DFT results

The (100) surface of Ca2Pd2Bi (space group C2/c) (4.9 Å film) was studied in r2SCAN (remark: doubtful), where its density of electronic states g(E) within roughly 0.2 eV on either side of the Fermi level equals 0.563 states/eV per atom.
The (10$\bar{1}$0) surface plane of SrNiCu$_{2}$ intermetallic (space group R$\bar{3}$m) (4.7 Å film) was studied in r2SCAN+rVV10, where its density of electronic states g(E) within roughly 0.2 eV on either side of the Fermi level equals 0.491 states/eV per atom.
The (101) surface plane of Fe$_{6}$Co intermetallic (space group I4/mmm) (8.3 Å film) was studied in BEEF-vdW, where its density of electronic states g(E) within roughly 0.2 eV on either side of the Fermi level equals 0.916 states/eV per atom, its spin polarization around the Fermi energy equals -48.08 % and its largest atomic spin magnetic moment equals 2.920 Bohr magnetons.
Within r2SCAN+SOC, the (100) surface plane of IrRh$_{2}$Zn intermetallic (space group I$\bar{4}$m2) (5.7 Å film) is found to have a density of electronic states g(E) within roughly 0.2 eV on either side of the Fermi level of 1.094 states/eV per atom.
Within r2SCAN, the (110) surface plane of IrIn$_{2}$ intermetallic (space group Fm$\bar{3}$m) (11.2 Å film) (remark: doubtful) is found to have a density of electronic states g(E) within roughly 0.2 eV on either side of the Fermi level of 0.433 states/eV per atom.
The (010) surface of Ag2Te3 (space group Immm) (4.3 Å film) was studied in PBEsol, where its density of electronic states g(E) within roughly 0.2 eV on either side of the Fermi level equals 0.494 states/eV per atom.
Within LDA, the (010) surface plane of MgZnGa intermetallic (space group C2/m) (8.5 Å film) (remark: doubtful) is found to have a density of electronic states g(E) within roughly 0.2 eV on either side of the Fermi level of 0.431 states/eV per atom.
The (11$\bar{2}$0) surface plane of Pt$_{2}$Ni$_{3}$Sn$_{4}$ intermetallic (space group P3m1) (8.3 Å film) was studied in PBEsol, where its density of electronic states g(E) within roughly 0.2 eV on either side of the Fermi level equals 0.623 states/eV per atom.
Within optB86b-vdW, a slab cut parallel to the (10$\bar{1}$0) plane of CuIn intermetallic (about 11 Å thick, with Au for the outermost In) is found to have a density of electronic states g(E) within roughly 0.2 eV on either side of the Fermi level of 0.396 states/eV per atom.
A (110) film of V5Cr3 (about 8 Å thick, with Fe for the outermost Cr) was studied in MS1, where its density of electronic states g(E) within roughly 0.2 eV on either side of the Fermi level equals 0.965 states/eV per atom.
Within PBEsol+D3(BJ), the (010) surface plane of Sr$_{2}$AuIn$_{3}$ intermetallic (space group Cm) (7.3 Å film) is found to have a density of electronic states g(E) within roughly 0.2 eV on either side of the Fermi level of 0.705 states/eV per atom.
The (100) surface plane of cobalt palladium silicide (CoPdSi) (space group P4/nmm) (3.5 Å film) was studied in PBEsol, where its density of electronic states g(E) within roughly 0.2 eV on either side of the Fermi level equals 1.089 states/eV per atom, its spin polarization around the Fermi energy equals -67.87 % and its largest atomic spin magnetic moment equals 1.061 Bohr magnetons.
Within LDA, a slab cut parallel to the (0001) plane of Fe$_{2}$Co$_{3}$ intermetallic (about 10 Å thick ({111} on the underlying cubic axes), with Mn for the outermost Fe) is found to have a density of electronic states g(E) within roughly 0.2 eV on either side of the Fermi level of 1.658 states/eV per atom, a spin polarization around the Fermi energy of -13.79 % and a largest atomic spin magnetic moment of 1.073 Bohr magnetons.
Within HSE12s+SOC, La$_{2}$Ni$_{2}$Zn intermetallic (space group Immm) is found to have a density of electronic states g(E) within roughly 0.2 eV on either side of the Fermi level of 0.554 states/eV per atom.
The (001) surface plane of titanium oxide (Ti$_{5}$O$_{2}$) (space group C2/c) (5.4 Å film) was studied in HSE06, where its density of electronic states g(E) within roughly 0.2 eV on either side of the Fermi level equals 0.463 states/eV per atom.
cobalt germanide (CoGe) (space group Pnma) was studied in r2SCAN+rVV10 (remark: doubtful: a missing or small moment may come from starting with too little spin, or none), where its density of electronic states g(E) within roughly 0.2 eV on either side of the Fermi level equals 0.721 states/eV per atom.
The (10$\bar{1}$0) surface plane of Sc$_{3}$Ru$_{2}$Ir intermetallic (space group P$\bar{3}$m1) (11.7 Å film) was studied in HSEsol, where its density of electronic states g(E) within roughly 0.2 eV on either side of the Fermi level equals 0.401 states/eV per atom.
silver germanide (Ag$_{8}$Ge) (space group I4/mmm) was studied in r2SCAN, where its density of electronic states g(E) within roughly 0.2 eV on either side of the Fermi level equals 0.241 states/eV per atom.
The (100) surface plane of scandium aluminum germanide (ScAlGe) (space group P4/nmm) (11.6 Å film) was studied in HSE06, where its density of electronic states g(E) within roughly 0.2 eV on either side of the Fermi level equals 0.442 states/eV per atom.
The (100) surface plane of Ti$_{2}$Pt$_{3}$Zn intermetallic (space group C2/m) (12.3 Å film) was studied in WC, where its density of electronic states g(E) within roughly 0.2 eV on either side of the Fermi level equals 0.705 states/eV per atom, its spin polarization around the Fermi energy equals 8.52 % and its largest atomic spin magnetic moment equals 0.376 Bohr magnetons.
The (110) surface plane of palladium telluride (Pd$_{8}$Te) (space group I4/mmm) (11.7 Å film) was studied in HISS, where its density of electronic states g(E) within roughly 0.2 eV on either side of the Fermi level equals 0.605 states/eV per atom.
The (001) surface of ScPtAg (space group P4/nmm) (8.7 Å film) was studied in HSEsol+SOC, where its density of electronic states g(E) within roughly 0.2 eV on either side of the Fermi level equals 0.559 states/eV per atom.
The (110) surface of NdN (space group Fm-3m) (8.8 Å film) was studied in LDA, where its density of electronic states g(E) within roughly 0.2 eV on either side of the Fermi level equals 5.092 states/eV per atom, its spin polarization around the Fermi energy equals 99.03 % and its largest atomic spin magnetic moment equals 3.110 Bohr magnetons.
zirconium molybdenum oxide (ZrMoO$_{4}$) (space group Cmmm) was studied in PBEsol, where its density of electronic states g(E) within roughly 0.2 eV on either side of the Fermi level equals 0.341 states/eV per atom, its spin polarization around the Fermi energy equals 96.46 %, its arithmetic mean of the Voigt and Reuss shear moduli equals 86.71 GPa, its isotropic Young's modulus in the Voigt–Reuss–Hill (VRH) scheme equals 230.7 GPa, its largest atomic spin magnetic moment equals 1.228 Bohr magnetons and its Hill-averaged Poisson ratio equals 0.330.
The (100) surface plane of hafnium tantalum nitride (HfTa$_{2}$N) (space group P4/nmm) (6.5 Å film) was studied in HSE06, where its density of electronic states g(E) within roughly 0.2 eV on either side of the Fermi level equals 0.541 states/eV per atom.
Within BLYP, the (010) surface plane of CaCuIn$_{2}$ intermetallic (space group Cmcm) (10.6 Å film) is found to have a density of electronic states g(E) within roughly 0.2 eV on either side of the Fermi level of 0.379 states/eV per atom.
The (001) surface plane of lithium lanthanum germanide (LiLaGe$_{2}$) (space group Pnma) (10.8 Å film) was studied in r2SCAN+SOC, where its density of electronic states g(E) within roughly 0.2 eV on either side of the Fermi level equals 0.188 states/eV per atom.
An atomically thin sheet of vanadium chromium sulfide (V$_{2}$CrS$_{6}$) (space group C2/m) (1 layer) was studied in r2SCAN, where its density of electronic states g(E) within roughly 0.2 eV on either side of the Fermi level equals 0.444 states/eV per atom, its spin polarization around the Fermi energy equals 85.66 % and its largest atomic spin magnetic moment equals 2.595 Bohr magnetons.
Within HSEsol, the (10$\bar{1}$0) surface plane of vanadium chromium germanide (V$_{3}$Cr$_{3}$Ge$_{2}$) (space group R32) (3.8 Å film) is found to have a density of electronic states g(E) within roughly 0.2 eV on either side of the Fermi level of 0.534 states/eV per atom.
Within PBEsol, the (10$\bar{1}$1) surface plane of Ni$_{2}$CuSn$_{4}$ intermetallic (space group R$\bar{3}$m) (10.7 Å film) is found to have a density of electronic states g(E) within roughly 0.2 eV on either side of the Fermi level of 0.399 states/eV per atom.
The (10$\bar{1}$0) surface plane of Ni$_{2}$CuIn$_{2}$ intermetallic (space group P$\bar{3}$m1) (14.3 Å film) was studied in HSE06, where its density of electronic states g(E) within roughly 0.2 eV on either side of the Fermi level equals 0.388 states/eV per atom.
Within r2SCAN+D4+SOC, an atomically thin sheet of CuBi intermetallic (space group Pmma) (2 layers) (remark: doubtful) is found to have a density of electronic states g(E) within roughly 0.2 eV on either side of the Fermi level of 0.231 states/eV per atom.